Computed values

hexagonal GaScO₃ in P6₃/mmc by DFT (LDA) => volume per atom 11.2 Å³/atom
monoclinic NiPtFe₃Cu in Pm by LAK => magnetic moment 1.63 μ_B/atom